{"formula": "β-phase Si₃N₄ (0001) surface with areal densities of 6.0 NH₂/nm² and 6.0 NH/nm²", "case": "band of the twist of NH2 bonded to Hf and Si (mixed with the rock of NH2 bonded to Hf and Si; the lower in wavenumber of 2 such; one mode per cell) at the reacting site before the step N-HfCl2(NH2)* + NH3 → N-HfCl(NH2)2* + HCl (earlier: HfCl4 binds at N-H and loses Cl as HCl, then NH3 replaces the grafted group's Cl with NH2, releasing HCl), 1.5 nm² cell", "xc": "DFT (PBEsol)", "remark": "such values missed their lab check in r2SCAN+rVV10", "ω_harm [1/cm]": 924}